DFT results

Within r2SCAN+rVV10, I-covered Nb(110) at a coverage of 4.3 I atoms/nm², starting from the clean surface (0.92 nm² supercell) (remark: from a provisional projection) is found to have a mean I-Nb ICOHP (added I bonded to 2 Nb) of -2.15 eV and a mean I-Nb bond order ICOBI (added I bonded to 2 Nb) of 0.37.
An O atom (bonded to 2 Ga and 2 Zn at 1.86 to 2.22 Å) in amorphous GaZnO_x (Ga/Zn = 1/1) (melt-quench model no. 7, without defects) was studied in LAK on r2SCAN geometries (remark: such values missed their lab check; a learned potential made the glass), where its quadrupole coupling C_Q of ¹⁷O equals -2.88 MHz.